{"formula": "CH3Cl* dissociation to CH3* + Cl* at the (110) surface of molybdenum", "xc": "RPBE//rev-vdW-DF2", "remark": "not checked against measurements", "reaction energy (each species adsorbed separately) [eV]": -2.23}
{"formula": "Mg substituting for one Si atom at a depth of 4.9 Å in Ni/Si-terminated NiSi(111)", "case": "axes chosen so that b < a < c", "xc": "r2SCAN+rVV10 on rescaled rev-vdW-DF2 geometries", "remark": "the same calculation in rev-vdW-DF2 missed its lab check on pure metals", "substitution energy (Mg taken from solid Mg, Si returned to solid Si) [eV]": 0.70}
{"formula": "layer of P adatoms on Si-terminated IrSi (011) (axes b < a < c)", "case": "supercell area of 1.57 nm²", "xc": "r2SCAN+rVV10//rev-vdW-DF2", "remark": "not checked against measurements; the surface itself rearranges", "mean formation energy per adsorbate (16.5 per nm², against PH3(g) and H2(g)) [eV]": -0.49}
{"formula": "bare (0001) face of ruthenium", "case": "reaction thiophene → C4H4S* (with its ring open), surface cell area 1.01 nm²", "xc": "r2SCAN+rVV10", "Bader charge of the reacting Ru atom at the transition state [e]": 0.11, "Bader charge of the reacting S atom at the transition state [e]": -0.02, "Bader charge of the reacting C atom at the transition state [e]": -0.24}
{"formula": "CO adsorbed on β-Si3N4(0001) with 6.0 NH2 and 6.0 NH per nm²", "case": "coverage 0.67 per nm², reacted: CH2NO (with NH2 from the surface, on Si)", "xc": "HSE06-D3//r2SCAN+rVV10", "remark": "not checked against measurements; other products may be lower", "reactive adsorption energy from the gas (negative if exothermic) [eV]": -0.26}
{"formula": "gas-phase reaction SiH3Cl → SiH3 + Cl", "xc": "a collision-limit estimate on PBE0-D3(BJ) with Lindemann falloff", "remark": "not checked against measurements", "log10 of an upper bound on the rate constant in s⁻¹ (300 °C, in 100 Pa of N2)": -25.9}
{"formula": "otherwise clean (11-20)-oriented GaN surface", "case": "reaction NH3(g) + H* → NH2* + H2(g) (exchange with a surface group; the molecule's H atom bonds to the surface group's H atom, and the rest of the molecule stays on the surface) at a surface Ga atom, 1.14 nm² supercell", "xc": "ωB97M-V//r2SCAN+rVV10", "remark": "not checked against measurements; a higher saddle may lie on the way; the barrier may be largely the molecule's release from another site; the saddle covers only a later part of the step", "activation barrier (from the adsorbed state) [eV]": 1.80, "transition-state energy (relative to the separated reactants) [eV]": -0.09, "reverse barrier (from the adsorbed products) [eV]": 0.13, "overall barrier (largest rise from any state to a later one, desorption included) [eV]": 1.80}
{"formula": "silicon", "case": "interstitial vanadium, charge +1, spin 2, about D2d symmetry, nucleus: Si with 4 Si at 2.35 to 2.41 Å and 1 V at 2.74 Å, 2.74 Å from the atom with the most spin, mean of 4 alike", "xc": "DFT-HSE06", "remark": "the ground state is unsure", "net spin on the atom (in its Voronoi cell) [electrons]": 0.076, "net s spin on the atom (in its PAW sphere) [electrons]": -0.002, "net p spin on the atom (in its PAW sphere) [electrons]": 0.013, "net d spin on the atom (in its PAW sphere) [electrons]": 0.005}
{"formula": "Cp adsorbed on Si-terminated CoSi2(111) precovered with 16.1 Si per nm²", "case": "supercell area of 1.12 nm²", "xc": "rev-vdW-DF2", "net Bader charge on the adsorbate [e]": -1.55, "work function change on adsorption [eV]": -0.75, "highest harmonic wavenumber of the adsorbate [cm-1]": 3107}
{"formula": "P21/c Hf0.5Zr0.5O2 co-doped with 12.5% Al on the cation sublattice and 6.25% F on the anion sublattice", "case": "fully relaxed Hf14Zr14Al4O60F4 supercell, one special quasi-random structure", "xc": "HSE06 on r2SCAN+rVV10 geometries", "remark": "not checked against measurements", "calculated band gap (counting any defect levels) [eV]": 5.58}
{"formula": "intermediate of the gas-phase ligand exchange Ru(dmpd)2 + Al(CH3)3 → Ru(dmpd)(CH3) + Al(dmpd)(CH3)2", "case": "singlet, with both the old and the new bonds; dmpd: 2,4-dimethylpentadienyl", "xc": "ωB97X-D3(BJ)", "Ru-C distance (bond that the reaction breaks) [Å]": 2.14, "Ru-C Mayer bond order (bond that the reaction breaks)": 2.68, "Al-C distance (bond that the reaction breaks) [Å]": 2.13, "Al-C Mayer bond order (bond that the reaction breaks)": 0.55, "Ru-C distance (bond that the reaction forms) [Å]": 2.25, "Ru-C Mayer bond order (bond that the reaction forms)": 0.59}
{"formula": "Ge", "sg": "Fd-3m", "case": "in shear on (111) along [1-10], other stresses relaxed", "xc": "DFT-r2SCAN", "true shear stress (at 1.4% shear strain) [GPa]": 0.65, "true shear stress (at 3.5% shear strain) [GPa]": 1.63, "true shear stress (at 7% shear strain) [GPa]": 3.17, "true shear stress (at 10.5% shear strain) [GPa]": 4.56, "true shear stress (at 14% shear strain) [GPa]": 5.65, "true shear stress (at 17.5% shear strain) [GPa]": 6.39}
{"formula": "pseudomorphic W/Al(100)", "case": "2 ML film", "xc": "r2SCAN+rVV10", "work function [eV]": 4.74, "shortest distance from the first layer to substrate Al [Å]": 2.79, "magnitude of the top layer's Hirshfeld spin moment per atom [μB]": 0.00, "top layer's d-band centre relative to the Fermi level [eV]": -0.05}
{"formula": "fcc Cu Σ27(115)[1-10] symmetric tilt grain boundary with a solute C atom", "case": "1 solute atom per 1.00 nm²", "xc": "DFT-PBEsol", "remark": "only its sign in r2SCAN was checked against measurements; the fracture surfaces are metastable", "Rice-Wang change in the work of separation per solute atom (negative if embrittling) (solute at its most stable site on either fracture surface) [eV]": -0.47}
{"formula": "monoclinic zirconia", "case": "Ti replacing Zr (Ti_Zr), charge +2, spin 1, about C1 symmetry, nucleus: O with 1 Ti at 2.17 Å, 2 Zr at 2.19 to 2.20 Å and 3 O at 2.38 to 2.48 Å, 2.47 Å from the atom with the most spin", "xc": "DFT-HSE06", "remark": "a lower, rearranged state exists", "net p spin on the atom (in its PAW sphere) [electrons]": 0.614}
{"formula": "InGaZnO4 (amorphous)", "case": "O atom (bonded to 3 In; 2.80 Å from the defect) at an O vacancy (charge +2; the missing O was bonded to 3 In and 1 Ga; nearest metals Ga at 2.2 Å, In at 2.2 Å, In at 2.3 Å, In at 2.6 Å and Ga at 3.4 Å)", "xc": "HSE06 on r2SCAN geometries", "remark": "such values missed their lab check; a learned potential made the glass", "quadrupole coupling C_Q of ¹⁷O [MHz]": 5.09}
{"formula": "rutile TiO2 with 2 Ti replaced by Mg and 4 by Ta in a supercell of 12 formula units", "case": "lowest arrangement found, stress-free, space group Cmmm", "xc": "r2SCAN+rVV10", "remark": "not checked against measurements", "mean bond length of Ti [Å]": 1.953, "shortest bond of Ti [Å]": 1.880, "effective coordination number of Ti": 5.8, "largest displacement of Ti from its ideal site [Å]": 0.09, "mean bond length of Mg [Å]": 2.069, "shortest bond of Mg [Å]": 2.048}
{"formula": "clean anatase-TiO2(101) slab", "case": "surface Ti atom (bonded to 5 O, and to N of the adsorbate; 0.8 Å below the adsorbate-free surface's top heavy atom; one of 2 alike) beside the adsorbed product of the step Hf(NMe2)4 → Hf(NMe2)3* + NMe2*, adsorbed at a surface density of 0.86 × 10¹⁴ per cm²", "xc": "HSE06 ΔSCF on r2SCAN+rVV10 geometries", "remark": "its lab check passed, but had no case like this; the product may have lower forms; less sure, as electrons probably drifted into a level that the hole pulls down; less sure for a transition metal in a compound", "core-level Ti 2p3/2 binding-energy shift (relative to the substrate's own line) [eV]": -0.31}
{"formula": "titanium-doped HfO2, monoclinic P21/c polymorph, 6.25% cation-site doping", "case": "Hf30Ti2O64 SQS supercell, one configuration, matched to the polar phase's (001) plane at -1% biaxial strain, own lowest-energy orientation", "xc": "DFT (LDA)", "remark": "not checked against measurements", "shortest edge of the pseudocubic cell [Å]": 4.908, "middle edge of the pseudocubic cell [Å]": 5.118, "longest edge of the pseudocubic cell [Å]": 5.232}
{"formula": "aqueous deprotonation reaction [VOF(OH)(H2O)3]⁺ → [VOF(OH)2] + H⁺ + 2 H2O", "xc": "r2SCAN-D4/SMD//B3LYP-D4 with no outer waters and a literature proton hydration energy", "remark": "the same calculation in ωB97M-V/SMD missed its lab check; the method's mean absolute error on like measurements is 4.0 log units", "pKa at 25 °C": -8.4}
{"formula": "hydrogenated amorphous silicon (a-Si:H) containing 10% hydrogen (H12Si108 supercell)", "case": "one H2O molecule, bottleneck of one simulation cell, 8-membered Si ring, centred 1.77 Å from the closest atom of the pristine glass, closest contact O···Si 1.91 Å", "xc": "r2SCAN+rVV10", "remark": "not checked against measurements; a learned potential made the glass; bonds of the glass change; for the intact gas, which may also react with the glass; a lower path may be missing", "barrier to permeation (highest point of the easiest path through the glass, relative to the free gas) [eV]": 2.60, "barrier to diffusion (highest point of the easiest path through the glass, relative to the lowest site) [eV]": 3.23, "zero-point correction to the barrier to permeation [eV]": 0.04}
{"formula": "an isolated pair of neutral He and Si atoms", "case": "lowest electronic state found, relative to the separate atoms", "xc": "scalar-relativistic r2SCAN", "remark": "not checked against measurements", "interaction energy (0.25 Å apart) [eV]": 466.1, "interaction energy (0.3 Å apart) [eV]": 331.1, "interaction energy (0.35 Å apart) [eV]": 247.2, "interaction energy (0.4 Å apart) [eV]": 189.2, "interaction energy (0.45 Å apart) [eV]": 145.7, "interaction energy (0.5 Å apart) [eV]": 112.2}
{"formula": "alpha-Al2O3", "sg": "R-3c", "case": "interstitial Ti", "xc": "DFT-HSE06", "remark": "a lower state may be missing; a further charge may be stable; this method missed its lab check", "lowest stable charge [e]": 0.00}
{"formula": "aluminum nitride", "case": "complex of an Al vacancy defect and B replacing Al (Vac_Al–B_Al), charge -2, spin 1/2, about C1 symmetry, nucleus: N with 4 Al at 1.88 to 1.90 Å, 2.91 Å from the atom with the most spin", "xc": "DFT-HSE06", "principal ¹⁴N hyperfine value (smallest in size) [MHz]": 1.24, "principal ¹⁴N hyperfine value (middle in size) [MHz]": 1.25, "principal ¹⁴N hyperfine value (largest in size) [MHz]": 5.43, "core-polarization part of the isotropic ¹⁴N hyperfine coupling [MHz]": -1.20}